Crystal	System	Theory	Remark	¹⁷O quadrupolar coupling constant C_Q [MHz]
amorphous InGaZnO₄	O atom (bonded to 1 In, 1 Ga and 2 Zn; 2.95 Å from the defect) at an O vacancy (charge +2; the missing O was bonded to 2 In and 1 Zn; nearest metals Zn at 2.1 Å, In at 2.2 Å, In at 2.4 Å, Ga at 3.1 Å and Ga at 3.4 Å)	LAK on r²SCAN geometries	such values missed their lab check; a learned potential made the glass	3.32